DFT results

RPBE on r2SCAN geometries run on single interstitial Be atom in a-Ti35Al15N50, geometry-optimized from the largest cavities, site average (remark: not checked against measurements; a learned potential made the glass; the glass settled further at some sites) finished: dissolution energy relative to bulk Be = 0.08 eV
PBEsol on rescaled r2SCAN geometries run on HfN [Fm-3m], Ar trapped at a vacancy of Hf, Ar next to 6 N and 12 Hf, including the vacancy's formation, Ar taken from Ar gas, removed Hf referred to the pure element (remark: not checked against measurements) finished: energy of solution ΔE_sol (ZPE not included) = 7.65 eV, E_sol incl. r2SCAN ZPE = 7.70 eV
r²SCAN run on hafnium carbide (HfC) [Fm-3m, #225], point defect In_Hf (remark: not checked against measurements) finished: In impurity formation energy, referenced to bulk In and bulk Hf = 6.25 eV
r²SCAN run on dimolybdenum carbide (Mo2C) [Pbcn, #60], point defect Au_Mo (remark: not checked against measurements) finished: Au impurity formation energy, referenced to bulk Au and bulk Mo = 2.91 eV
r2SCAN+rVV10 on r2SCAN geometries run on single interstitial Ag atom in a-Ta2O5, +1 charge state, Fermi level at the middle of the gap, averaged over supercells using the most stable site in each (remark: not checked against measurements; a learned potential made the glass; the glass settled further in some cells) finished: dissolution energy relative to bulk Ag = 0.08 eV, solution energy relative to an isolated Ag atom = -3.09 eV
r2SCAN+rVV10 on r2SCAN geometries run on tungsten interstitial in hydrogenated SiCN glass, 21 at.% hydrogen, +4 charge state, Fermi level at the middle of the gap, averaged over supercells using the most stable site in each (remark: not checked against measurements; the glass is a bond-switching model; the guest binds to a flaw of the glass in some cells; the glass settled further in some cells) finished: dissolution energy relative to bulk W = 6.93 eV, solution energy relative to an isolated W atom = -1.42 eV
r²SCAN run on Ta2AlC [P63/mmc, #194], point defect Rh_Al (remark: not checked against measurements) finished: Rh impurity formation energy, referenced to bulk Rh and bulk Al = 0.35 eV
r²SCAN run on WSi2 [I4/mmm], Hf on W's site, rich limits set by the pure elements or spontaneous vacancies, ignoring other compounds (remark: not checked against measurements; may not be converged with the cell's size) finished: solution energy of Hf under W-rich conditions, relative to bulk Hf = 0.52 eV, solution energy of Hf under Si-rich conditions, relative to bulk Hf = -0.42 eV